Computed values

When Mg$_2$Pt$_3$Si (space group #166) is calculated with r²SCAN, the volumetric mass density is 11.43 g/cc, the decomposition energy (negative if stable) is -10 meV atom⁻¹, the cohesive energy (E$_{coh}$) is 5.06 eV/atom and the total DOS at the Fermi energy is 0.24 per eV per atom.
When TlBSe$_3$ (space group #9) is calculated with r2SCAN+rVV10, the magnetization M is 0.00 μ_B/atom.
When Tm$_2$MnGe$_4$O$_{12}$ (space group #67) is calculated with r2SCAN+U, the elongation of the Wulff shape is 1.03, the particle flatness (Wulff model) is 1.091, the Wulff area fraction of the main facet family is 33 %, the average surface energy of the equilibrium crystal shape is 1.22 J/m2, the formation energy E$_f$ of 5 nm NPs is -2.438 eV/atom and the equilibrium morphology sphericity is 0.94.
When KPdGa$_2$Ge (space group #20) (face: (0 1 0)) is calculated with r2SCAN+rVV10, with faces that a learned potential relaxed and DFT didn't, the E$_f$ (5 nm NP, from slabs relaxed by MLIP, not DFT) is -0.155 eV/atom.
We ran r²SCAN on Mg$_2$CdZnS$_4$ (space group #121) and found that its volumetric mass density is 3.29 g/cc, its decomposition energy (negative if stable) is 20 meV atom⁻¹ and its cohesive energy (E$_{coh}$) is 3.48 eV/atom.
We ran r²SCAN on Ti$_2$Si$_3$ (space group #59) and found that its magnetization M is 0.00 μ_B/atom.
We ran r2SCANh on Ag$_{16}$ScGa$_7$Al$_8$S$_{32}$ (space group #82) and found that its average volume per atom is 21.5 Å³/atom.
We ran r2SCAN+rVV10 on MnTa4C2S4 (space group P2/m) and found that its largest atom-resolved magnetic moment is 4.11 μ_B, its μ$_{0M}$ is 0.00 T, its abs(P(E$_F$)) is 0.00 % and its energy advantage of parallel spin alignment over the best alternative arrangement is -20 meV per magnetic atom.
We ran HSE on Li2GeTe3 (space group Cmc21) and found that its theoretical E$_g$ is 1.47 eV.
When the (100) titanium surface (space group #229) is calculated with r²SCAN, the E$_{surf}$ is 1.69 J/m2. Experiment gives Ti (Im-3m) a mean surface energy of 1.7 J/m² (high temperature, near melting point).
When Pd$_8$Pt$_7$NbF$_{48}$ (space group #148) is calculated with r2SCAN0, the theoretical E$_g$ is 0.00 eV.
We ran RPBE on the (001) Zr$_2$Ni$_3$P$_3$ surface (space group #62) (slab: large) and found that its E$_{ad}$ of O using RPBE is -1.25 eV.
We ran r2SCANh on PbMg$_{23}$Zn$_8$S$_{32}$ (space group #111) and found that its magnetization M is 0.00 μ_B/atom.
We ran G0W0 from r2SCAN (with r2SCAN's spin-orbit coupling added) on K$_2$AuBi (space group #63) and found that its theoretical lowest direct G₀W₀ quasiparticle gap including SOC is 1.85 eV and its theoretical offset of the smallest direct gap above the band gap in G0W0 with SOC is 0.12 eV.
When the (010) Ge$_4$Se$_9$ surface (space group #29) is calculated with the study of adsorption in HSE06 (starting from r2SCAN+rVV10's structures), the ΔE$_{ads}$(CO) at the HSE06 level is -0.18 eV.
When Y2Ge2O7 (space group P21/c) is calculated with r²SCAN, the magnetization M is 0.00 μ_B/atom.
When the (10-12) Zr$_2$SnN surface (space group #194) is calculated with r²SCAN, the work function φ is 3.57 eV.
When MnSnTeO$_6$ (space group #150) is calculated with HSE06 (on a learned potential's structures, which DFT didn't relax again where its forces were small, with any size correction from that potential's own relaxations, and in HSE06's lattice), the HSE06 migration barrier of interstitial Cu along the lowest-energy path is 0.296 eV.
We ran r²SCAN on La3Ir3O11 (space group Pn-3) (remark: the magnetic order is undecided) and found that its magnetization M is 0.03 μ_B/atom.
We ran r²SCAN on LaRhGeO (space group P4/nmm) and found that its average volume per atom is 18.5 Å³/atom.
We ran r²SCAN on Zr$_2$Zn$_2$In (space group #127) and found that its compression modulus is 110 GPa.
When the (201) TiV$_2$O$_4$ surface (space group #12) is calculated with r2SCAN+rVV10, the E$_{surf}$ is 1.52 J/m2.
When the (015) TiV$_2$Mo surface (space group #71) is calculated with r2SCAN+rVV10, the E$_{surf}$ is 2.75 J/m2.
We ran HSE on CsDyS$_2$ (space group #166) (remark: 4f levels left out) and found that its theoretical E$_g$ is 2.99 eV.